DFT results

compound; symmetry; system; functional; result
chalcopyrite zinc germanium diarsenide (001); -; a half-occupied layer of As termination above ZnGe; r²SCAN; outward relaxation of surface As atoms relative to the slab center 0.10 angstrom
PbYb2S4; Pnma; (001) surface, ending in S over S and Pb; r2SCAN+rVV10; outward relaxation of surface S atoms relative to the slab center 0.04 angstrom